First-principles data

r2SCAN+rVV10 run on MgC₂ (space group P4₂/mnm, No. 136) finished: volume = 13 Å³ per atom
DFT (r2SCAN) run on Y₃NiSi₃ (space group C2/m, No. 12) (remark: the magnetic order is undecided) finished: largest atomic moment = 0.11 μB, magnetisation = 0.05 T, size of the spin polarisation at Fermi level = 23 %
DD-RSH-CAM with spin-orbit coupling run on CaMgTeSe (space group P2₁/m, No. 11) finished: calculated band gap = 2.7 eV
r2SCAN+rVV10 run on CaMgS₂ (space group P3m1, No. 156) finished: bulk modulus = 55 GPa
DFT (r2SCAN) run on CoPdPt₂ (space group R3m, No. 160) finished: formation energy = 0.0 eV per atom
HSEsol run on Bi₂Sb₂F₁₅ (space group P1, No. 1) finished: net magnetic moment = 0.0 μB per atom
DFT (r2SCAN) run on BaPdPt2 (space group R-3m), (0001) surface finished: work function = 2.1 eV
band alignment in G0W0 (on r2SCAN's bands) run on Li₂CaS₂(0001) (space group P-3m1, No. 164) finished: ionisation energy by G0W0 at the most stable face = 5.79 eV, electron affinity by G0W0 at the most stable face = 0.31 eV